First-principles data

| Formula | Symmetry | Theory | Remark | Result |
|---|---|---|---|---|
| tetragonal AgAuBaMg2 | I4mm, #107 | hybrid DFT (HSE06) | without LO-TO splitting | highest-frequency Γ mode without LO–TO splitting 232 cm^-1 |
| L21 Co2MnSb | - | DFT (LDA) | - | atomic volume 12.5 A^3/atom |
| cubic ordered Sr0.5Ca0.5Au | Fm-3m, #225 | PET-MAD-S 1.6 (machine-learned potential) | without LO-TO splitting | highest-frequency Γ mode without LO–TO splitting 169 cm^-1 |
| tetragonal AlGe5Ni4Ru2 | I4/mmm, #139 | DFT (r2SCAN) | - | near-Fermi-level density of states (DOS, window half-width ≈ 0.4 eV) 0.369 states/eV per atom; highest Γ-point phonon frequency of the simulation cell 316.8 cm^-1 |